{"compound": "the aqueous cleavage of the Si-O bond of Si(OH)F2-OSi(OH)3 (a cluster model of SiO2) by HF with H3O⁺", "system": "3 further explicit waters, etchant at 1 mol/L, its parts already together, associative path", "method": "ωB97M-V/SMD//B3LYP-D4", "remark": "this method missed its lab check; the change with temperature is unreliable", "free energy of activation ΔG_act (80 °C, max. rise from reactants or any prior minimum) [kJ mol⁻¹]": 47.5, "log10 of the per-bond transition state theory rate in s⁻¹ at 80 °C with 1 M preformed etchant complex": 5.8}
{"compound": "the aqueous cleavage of the Si-N bond of Si(NH2)3-N(CH3)SiH3 (a cluster model of SiCN) by acid hydrolysis with H3O⁺", "system": "3 further explicit waters, etchant at 1 mol/L, associative path", "method": "ωB97M-V/SMD//B3LYP-D4", "remark": "this method missed its lab check; the change with temperature is unreliable; probably overstates the barrier, as another protonated group would leave first; ωB97M-V's Si-N barriers are far below those from measured etch rates", "free energy of activation ΔG_act (80 °C, max. rise from reactants or any prior minimum) [kJ mol⁻¹]": 71.3, "log10 k (Eyring, per bond, k in s⁻¹, 80 °C, 1 M etchant)": 2.3, "free energy of activation ΔG_act (160 °C, max. rise from reactants or any prior minimum) [kJ mol⁻¹]": 73.8, "log10 k (Eyring, per bond, k in s⁻¹, 160 °C, 1 M etchant)": 4.1}
{"compound": "aqueous cleavage of the Si-N bond of Si(NH2)3-NHSiH3 (a cluster model of silicon nitride) by water (helped by NH4⁺)", "system": "explicit solvation by 3 further H2O, 1 mol dm⁻³ etchant, by an associative mechanism", "method": "ωB97M-V/SMD//B3LYP-D4", "remark": "this method missed its lab check; the change with temperature is unreliable; probably overstates the barrier, as another protonated group would leave first; ωB97M-V's Si-N barriers are far below those from measured etch rates", "free energy of activation ΔG_act (80 °C, max. rise from reactants or any prior minimum) [kJ mol⁻¹]": 52.6, "log10 k (Eyring, per bond, k in s⁻¹, 80 °C, 1 M etchant)": 5.1}
{"compound": "water-induced silicon–oxygen bond rupture in a cluster model of P2O5–SiO2 glass, SiF3-OPO(OH)2, in aqueous media", "system": "3 additional explicit water molecules, pure water, associative mechanism", "method": "ωB97M-V/SMD//B3LYP-D4", "remark": "this method missed its lab check; the change with temperature is unreliable", "free energy of activation ΔG_act (80 °C, max. rise from reactants or any prior minimum) [kJ mol⁻¹]": 16.2, "log10 of the per-bond transition state theory rate in s⁻¹ at 80 °C in pure H2O": 10.5, "free energy of activation ΔG_act (160 °C, max. rise from reactants or any prior minimum) [kJ mol⁻¹]": 20.8, "log10 of the per-bond transition state theory rate in s⁻¹ at 160 °C in pure H2O": 10.4}
{"compound": "HF2⁻ attack on cluster-modeled low-k organosilicate (Si(OH)F2-CH3) in water with Si-C bond rupture", "system": "explicit solvation by 3 further H2O, 1 mol dm⁻³ etchant, by an associative mechanism", "method": "ωB97M-V/SMD//B3LYP-D4", "remark": "this method missed its lab check; the change with temperature is unreliable; B3LYP-D4 and ωB97M-V disagree, so the saddle may be misplaced", "free energy of activation ΔG_act (80 °C, max. rise from reactants or any prior minimum) [kJ mol⁻¹]": 132.8, "log10 k (Eyring, per bond, k in s⁻¹, 80 °C, 1 M etchant)": -6.8}
{"compound": "the aqueous cleavage of the P-O bond of PO(OH)2-OSi(OH)3 (a cluster model of phosphosilicate glass) by water (helped by H3PO4)", "system": "3 further explicit waters, etchant at 1 mol/L, associative path", "method": "ωB97M-V/SMD//B3LYP-D4", "remark": "this method missed its lab check; the change with temperature is unreliable", "free energy of activation ΔG_act (80 °C, max. rise from reactants or any prior minimum) [kJ mol⁻¹]": 110.4, "log10 k (Eyring, per bond, k in s⁻¹, 80 °C, 1 M etchant)": -3.5, "free energy of activation ΔG_act (160 °C, max. rise from reactants or any prior minimum) [kJ mol⁻¹]": 129.4, "log10 k (Eyring, per bond, k in s⁻¹, 160 °C, 1 M etchant)": -2.7}
{"compound": "aqueous reaction Si(NH2)2F-NH2 + OH⁻ (Si–N scission, SiN_x cluster model)", "system": "explicit solvation by 3 further H2O, 1 mol dm⁻³ etchant, by an associative mechanism", "method": "ωB97M-V/SMD//B3LYP-D4", "remark": "this method missed its lab check; the change with temperature is unreliable; ωB97M-V's Si-N barriers are far below those from measured etch rates", "free energy of activation ΔG_act (80 °C, max. rise from reactants or any prior minimum) [kJ mol⁻¹]": 75.6, "log10 k (Eyring, per bond, k in s⁻¹, 80 °C, 1 M etchant)": 1.7}
{"compound": "aqueous oxidation of the Si-Si bond of Si(OSiH3)(SiH3)(OH)-SiH3 (a cluster model of silicon with oxygen) by HO2⁻", "system": "1 M etchant, +3 explicit H2O, multi-step oxidation", "method": "ωB97M-V/SMD//B3LYP-D4", "remark": "this method missed its lab check; the change with temperature is unreliable", "free energy of activation ΔG_act (80 °C, max. rise from reactants or any prior minimum) [kJ mol⁻¹]": 30.7, "log10 k (Eyring, per bond, k in s⁻¹, 80 °C, 1 M etchant)": 8.3}
{"compound": "cleavage of the Ge–Ge bond in Ge(OH)3-GeH3 (Ge cluster model) by HF in aqueous solution", "system": "explicit solvation by 3 further H2O, 1 mol dm⁻³ etchant, by an associative mechanism", "method": "ωB97M-V/SMD//B3LYP-D4", "remark": "this method missed its lab check; the change with temperature is unreliable; ωB97M-V's barriers for Ge and SiGe are far above those from measured etch rates", "free energy of activation ΔG_act (80 °C, max. rise from reactants or any prior minimum) [kJ mol⁻¹]": 166.6, "log10 k (Eyring, per bond, k in s⁻¹, 80 °C, 1 M etchant)": -11.8}
{"compound": "water-induced Ge–Sn bond scission in aqueous GeF3-SnH3 (a molecular model of GeSn)", "system": "3 additional explicit water molecules, pure water, associative mechanism", "method": "ωB97M-V/SMD//B3LYP-D4", "remark": "this method missed its lab check; the change with temperature is unreliable", "free energy of activation ΔG_act (80 °C, max. rise from reactants or any prior minimum) [kJ mol⁻¹]": 182.5, "log10 of the per-bond transition state theory rate in s⁻¹ at 80 °C in pure H2O": -14.1, "free energy of activation ΔG_act (160 °C, max. rise from reactants or any prior minimum) [kJ mol⁻¹]": 198.2, "log10 of the per-bond transition state theory rate in s⁻¹ at 160 °C in pure H2O": -10.9}
{"compound": "the aqueous cleavage of the Si-B bond of Si(OH)3-BH3⁻ (a cluster model of boron-doped silicon) by HF2⁻", "system": "3 further explicit waters, etchant at 1 mol/L, direct path with no adduct", "method": "ωB97M-V/SMD//B3LYP-D4", "remark": "this method missed its lab check; the change with temperature is unreliable; continuum solvation is poor at so high a charge", "free energy of activation ΔG_act (80 °C, max. rise from reactants or any prior minimum) [kJ mol⁻¹]": 117.6, "log10 k (Eyring, per bond, k in s⁻¹, 80 °C, 1 M etchant)": -4.5}
{"compound": "aqueous cleavage of the Sn-O bond of Sn(CH3)(OH)2-OSn(OH)2CH3 (a cluster model of a tin-oxo resist) by F⁻", "system": "microsolvated by 3 extra waters, 1 mol/L etchant, metal binds the entering ligand first", "method": "ωB97M-V/SMD//B3LYP-D4", "remark": "this method missed its lab check; the change with temperature is unreliable; the metal has fewer neighbors than in many solids, so may react far more easily than its film; the metal may hold too few waters; ωB97M-V's barriers on metals are below measured ones; forms with a further bridge, which can be much lower, were left out", "free energy of activation ΔG_act (80 °C, max. rise from reactants or any prior minimum) [kJ mol⁻¹]": 36.4, "log10 k (Eyring, per bond, k in s⁻¹, 80 °C, 1 M etchant)": 7.5}
{"compound": "aqueous Si–Sn oxidation reaction between H2O2 and the SiH3–SnH3 molecular cluster model of SiGeSn", "system": "1 M etchant, +3 explicit H2O, multi-step oxidation", "method": "ωB97M-V/SMD//B3LYP-D4", "remark": "this method missed its lab check; the change with temperature is unreliable", "free energy of activation ΔG_act (80 °C, max. rise from reactants or any prior minimum) [kJ mol⁻¹]": 129.6, "log10 k (Eyring, per bond, k in s⁻¹, 80 °C, 1 M etchant)": -6.3}
{"compound": "the aqueous cleavage of the Si-O bond of Si(OH)3-OH by HF with H3O⁺", "system": "3 further explicit waters, etchant at 1 mol/L, its parts already together, associative path", "method": "ωB97M-V/SMD//B3LYP-D4", "remark": "this method missed its lab check; the change with temperature is unreliable", "free energy of activation ΔG_act (80 °C, max. rise from reactants or any prior minimum) [kJ mol⁻¹]": 70.4, "log10 of the per-bond transition state theory rate in s⁻¹ at 80 °C with 1 M preformed etchant complex": 2.5}
{"compound": "the aqueous cleavage of the Si-O bond of Si(CH3)3-OSi(OH)3 (a cluster model of a silylated oxide or low-k film) by water (helped by NH4⁺)", "system": "3 further explicit waters, etchant at 1 mol/L, direct path with no adduct", "method": "ωB97M-V/SMD//B3LYP-D4", "remark": "this method missed its lab check; the change with temperature is unreliable", "free energy of activation ΔG_act (80 °C, max. rise from reactants or any prior minimum) [kJ mol⁻¹]": 138.8, "log10 k (Eyring, per bond, k in s⁻¹, 80 °C, 1 M etchant)": -7.7}
{"compound": "aqueous Hf-O scission with F⁻ as the etching species (Hf(OH)3-OHf(OH)3 cluster for HfO2)", "system": "microsolvated by 3 extra waters, 1 mol/L etchant, metal binds the entering ligand first", "method": "ωB97M-V/SMD//B3LYP-D4", "remark": "this method missed its lab check; the change with temperature is unreliable; the metal has fewer neighbors than in many solids, so may react far more easily than its film; the metal may hold too few waters; ωB97M-V's barriers on metals are below measured ones; forms with a further bridge, which can be much lower, were left out", "free energy of activation ΔG_act (80 °C, max. rise from reactants or any prior minimum) [kJ mol⁻¹]": 54.4, "log10 k (Eyring, per bond, k in s⁻¹, 80 °C, 1 M etchant)": 4.8}